DFT results

PET-OMAD-S (machine-learned potential) predicts that CoPTe (P2$_1$3) has a bulk modulus K of 134 GPa.
SevenNet-l3i5 (machine-learned potential) gives Bi$_4$Mg$_5$Sr (P$\bar{3}$m1) a bulk modulus K of 35 GPa.
r2SCAN gives PbCdCs$_2$ (Cmcm) a bulk modulus K of 11 GPa.
PET-OMat-S (machine-learned potential) gives NiPdScCd (F$\bar{4}$3m) a bulk modulus K of 115 GPa.
SevenNet-0 (machine-learned potential) predicts that AgCa (Pm$\bar{3}$m) has a bulk modulus K of 39 GPa.
EAM (force field) predicts that Cu$_2$Co (P$\bar{3}$m1) has a bulk modulus K of 133 GPa.
PET-OMat-S (machine-learned potential) gives Ni$_4$PtCo$_2$Fe (Pmmm) a bulk modulus K of 190 GPa.
MACE-MPA-0 (machine-learned potential) gives Li$_7$Pt (Fm$\bar{3}$m) a bulk modulus K of 27 GPa.
LDA gives YSi3 (Pm-3m) a bulk modulus K of 96 GPa.
r2SCAN+D3(BJ) predicts that TaZrHfSe$_6$ (Cm) (in the HfZrTaS$_6$ lattice) has a bulk modulus K of 74 GPa.
MACE-MPA-0 (machine-learned potential) predicts that Ni$_5$Ir$_3$ (Cmmm) has a bulk modulus K of 265 GPa.
PET-MAD-S 1.6 (machine-learned potential) gives Pt$_5$Ge (C2/m) a bulk modulus K of 212 GPa.
MACE-MPA-0 (machine-learned potential) gives In$_4$Pt$_2$LuY (Amm2) a bulk modulus K of 87 GPa.
PET-OMat-S+D3(BJ) (machine-learned potential) gives LiCuHgSiS4 (I-4) a bulk modulus K of 62 GPa.
PBEsol predicts that Sn$_2$Pb$_3$MgSe$_6$ (P3m1) has a bulk modulus K of 56 GPa.
SevenNet-0 (machine-learned potential) predicts that SnZr$_3$HfO$_{10}$ (R3m) has a bulk modulus K of 223 GPa.
PET-OMat-S (machine-learned potential) gives MoCe$_2$O$_6$ (I$\bar{4}$2m) a bulk modulus K of 90 GPa.
r2SCAN gives cubic Laves phase lanthanum dialuminide a bulk modulus K of 71 GPa. When it is measured, the bulk modulus is 69 GPa.
PBEsol gives Ni$_4$MoHf$_5$ (P4/mmm) (in the Hf$_5$MoRu$_4$ lattice) a bulk modulus K of 133 GPa.
PET-OMat-S (machine-learned potential) gives Hg$_6$S$_4$SeTe (P3m1) a bulk modulus K of 43 GPa.
SevenNet-0 (machine-learned potential) gives BeHgMg$_2$Te$_4$ (P3m1) a bulk modulus K of 41 GPa.
PBEsol gives titanium(III) nitride (P$\bar{6}$m2) (in the MoN lattice) a bulk modulus K of 227 GPa. As measured, unstrained TiN (Fm-3m) has a bulk modulus of 277 GPa.
r2SCAN gives VNb$_2$SiGe$_5$ (C2) a bulk modulus K of 156 GPa.
HISS gives Al$_3$RuNb$_2$ (P6$_3$/mmc) a bulk modulus K of 192 GPa.